DFT results

We ran r2SCAN+rVV10 on a Sn atom (bonded to 4 Cl, and to O of the surface) of intact adsorbed SnCl4 on surface-hydroxylated m-HfO2(-111) (2.3 OH_t and 2.3 OH_br per nm²) (surface coverage 0.76 nm⁻²) (remark: a bond of the surface opens) and found that its shortest bond length Sn-Cl is 2.32 Å, its longest bond length Sn-Cl is 2.57 Å, its bond length Sn-O (to the surface) is 1.99 Å and its height above the adsorbate-free surface's top heavy atom is 1.1 Å.